Simulation summary

r2SCAN predicts that the chromium cobalt boride CrCoB3 in Cmcm, No. 63 has a main component V_zz of the EFG tensor at Cr of -0.72 ×10²¹ V/m², an electric field gradient asymmetry η at the chromium nucleus of 0.12, a Cr quadrupolar coupling constant C_Q (absolute value) of 2.62 MHz, a highest nuclear quadrupole resonance frequency of chromium of 1.31 MHz, a main component V_zz of the EFG tensor at Co of 1.29 ×10²¹ V/m² and an electric field gradient asymmetry η at the cobalt nucleus of 0.64.
r2SCAN gives the lead bismuth oxide PbBi6O12 in R-3, No. 148 a main component V_zz of the EFG tensor at Pb of 11.4 ×10²¹ V/m², an electric field gradient asymmetry η at the lead nucleus of 0.00, a main component V_zz of the EFG tensor at Bi of 12.6 ×10²¹ V/m², an electric field gradient asymmetry η at the bismuth nucleus of 0.82, a Bi quadrupolar coupling constant C_Q (absolute value) of 128 MHz and a highest nuclear quadrupole resonance frequency of bismuth of 20.1 MHz.
r2SCAN+rVV10 predicts that the silver manganese indium telluride AgMn2InTe4 in I-42m, No. 121 has a main component V_zz of the EFG tensor at In of -1.26 ×10²¹ V/m², an electric field gradient asymmetry η at the indium nucleus of 0.00, an In quadrupolar coupling constant C_Q (absolute value) of 23.5 MHz, a highest nuclear quadrupole resonance frequency of indium of 3.92 MHz, a main component V_zz of the EFG tensor at Te of 23.1 ×10²¹ V/m² and an electric field gradient asymmetry η at the tellurium nucleus of 0.04.
r2SCAN+rVV10 gives C6H8CdClO3P in C2/c, No. 15 a main component V_zz of the EFG tensor at P of -2.44 ×10²¹ V/m², an electric field gradient asymmetry η at the phosphorus nucleus of 0.51, a main component V_zz of the EFG tensor at Cl of -5.45 ×10²¹ V/m², an electric field gradient asymmetry η at the chlorine nucleus of 0.41, a Cl quadrupolar coupling constant C_Q (absolute value) of 10.8 MHz and a highest nuclear quadrupole resonance frequency of chlorine of 5.53 MHz.
r2SCAN predicts that the iron tin phosphide Fe4SnP12 in Im-3, No. 204 has a main component V_zz of the EFG tensor at Fe of 6.39 ×10²¹ V/m², an electric field gradient asymmetry η at the iron nucleus of 0.00, a main component V_zz of the EFG tensor at Sn of 0.00 ×10²¹ V/m², a main component V_zz of the EFG tensor at P of -5.59 ×10²¹ V/m² and an electric field gradient asymmetry η at the phosphorus nucleus of 0.72.
r2SCAN gives glaserite-type Rb1.5Na0.5RuO4 a main component V_zz of the EFG tensor at Na of -0.42 ×10²¹ V/m², an electric field gradient asymmetry η at the sodium nucleus of 0.00, a Na quadrupolar coupling constant C_Q (absolute value) of 1.06 MHz, a highest nuclear quadrupole resonance frequency of sodium of 0.531 MHz, a main component V_zz of the EFG tensor at Ru of 1.22 ×10²¹ V/m² and an electric field gradient asymmetry η at the ruthenium nucleus of 0.01.
r2SCAN+rVV10 predicts that SnP2O6 in Pbca, No. 61 has a main component V_zz of the EFG tensor at Sn of -19.0 ×10²¹ V/m² and an electric field gradient asymmetry η at the tin nucleus of 0.17.
r2SCAN gives NbWMo2 intermetallic in Immm, No. 71 a main component V_zz of the EFG tensor at Nb of 1.61 ×10²¹ V/m², an electric field gradient asymmetry η at the niobium nucleus of 0.51, a Nb quadrupolar coupling constant C_Q (absolute value) of 12.4 MHz, a highest nuclear quadrupole resonance frequency of niobium of 2.03 MHz, a main component V_zz of the EFG tensor at W of 5.73 ×10²¹ V/m² and an electric field gradient asymmetry η at the tungsten nucleus of 0.11.
r2SCAN+rVV10 predicts that C9H8ClCoN3O3 in Cc has a main component V_zz of the EFG tensor at Co of -12.5 ×10²¹ V/m², an electric field gradient asymmetry η at the cobalt nucleus of 0.89, a Co quadrupolar coupling constant C_Q (absolute value) of 127 MHz, a highest nuclear quadrupole resonance frequency of cobalt of 24.9 MHz, a main component V_zz of the EFG tensor at Cl of -4.78 ×10²¹ V/m² and an electric field gradient asymmetry η at the chlorine nucleus of 0.98.
r2SCAN+rVV10 gives the cesium molybdenum oxide Cs2Mo2O7 in C2/m, No. 12 a main component V_zz of the EFG tensor at Cs of 4.96 ×10²¹ V/m², an electric field gradient asymmetry η at the cesium nucleus of 0.85, a Cs quadrupolar coupling constant C_Q (absolute value) of 0.411 MHz, a highest nuclear quadrupole resonance frequency of cesium of 0.081 MHz, a main component V_zz of the EFG tensor at Mo of 3.16 ×10²¹ V/m² and an electric field gradient asymmetry η at the molybdenum nucleus of 0.87.
r2SCAN+rVV10 predicts that Cs2FeVS4 in Fddd has a main component V_zz of the EFG tensor at V of -5.01 ×10²¹ V/m², an electric field gradient asymmetry η at the vanadium nucleus of 0.20, a V quadrupolar coupling constant C_Q (absolute value) of 6.30 MHz, a highest nuclear quadrupole resonance frequency of vanadium of 1.34 MHz, a main component V_zz of the EFG tensor at S of 1.33 ×10²¹ V/m² and an electric field gradient asymmetry η at the sulfur nucleus of 0.38.
r2SCAN gives TiPd6Sb in P4/mmm a main component V_zz of the EFG tensor at Ti of -2.14 ×10²¹ V/m², an electric field gradient asymmetry η at the titanium nucleus of 0.00, a Ti quadrupolar coupling constant C_Q (absolute value) of 12.8 MHz, a highest nuclear quadrupole resonance frequency of titanium of 2.74 MHz, a main component V_zz of the EFG tensor at Sb of 2.28 ×10²¹ V/m² and an electric field gradient asymmetry η at the antimony nucleus of 0.00.